Simulation summary

WRu2 (C2/m) / DFT (r2SCAN) / average Bader charge of W 0.65 e / average Bader charge of Ru -0.33 e
NbWMo (C2/m) / DFT (r2SCAN) / average Bader charge of Nb 0.63 e / average Bader charge of W -0.46 e / average Bader charge of Mo -0.17 e
α-ThNi2P2 / DFT (r2SCAN) / average Bader charge of Th 1.94 e / average Bader charge of Ni -0.08 e / average Bader charge of P -0.89 e
La4CoNi (P2_1/m) / DFT (r2SCAN) / average Bader charge of La 0.68 e / average Bader charge of Co -1.35 e / average Bader charge of Ni -1.35 e
InP3 (R-3m) / DFT (r2SCAN) / average Bader charge of In 1.00 e / average Bader charge of P -0.33 e
Ba2CeTcO6 (Fm-3m) / DFT (r2SCAN) / average Bader charge of Ba 1.59 e / average Bader charge of Ce 2.27 e / average Bader charge of Tc 2.13 e / average Bader charge of O -1.26 e
Rh5ZnGa6 (Immm) / DFT (r2SCAN) / average Bader charge of Rh -0.70 e / average Bader charge of Zn 0.32 e / average Bader charge of Ga 0.53 e
Ca3Cu3Ge (C2/m) / DFT (r2SCAN) / average Bader charge of Ca 1.33 e / average Bader charge of Cu -0.99 e / average Bader charge of Ge -1.02 e